Simulation summary

tin sulfide (Sn3S5) in No. 11 | r2SCAN+rVV10 | atomic volume: 23.9 A^3/atom
Ti2NiB3 in R-3m | the RPA on formation and cohesion (on r2SCAN's orbitals) | cohesive energy in the random-phase approximation: 5.78 eV per atom
niobium platinum silicide (NbPt3Si) in No. 129 | r2SCAN meta-GGA | atomic volume: 15.7 A^3/atom
K6Hg3PbSn2 in Cmcm | r2SCAN+rVV10 | ρ_calc: 5.08 g/cm^3 | energy relative to the most stable decomposition products: 31 meV atom⁻¹ | cohesive energy E_c: 1.76 eV per atom | Fermi-level density of states: 0.04 per eV per atom